## ZrSn(BO$_{3}$)$_{2}$ (space group #148)
r2SCAN+rVV10 results
net magnetic moment: 0.00 μB per atom

## Pt$_{3}$Ag$_{2}$Au$_{4}$(201) (space group #12)
r2SCAN+rVV10 results
work function: 5.25 eV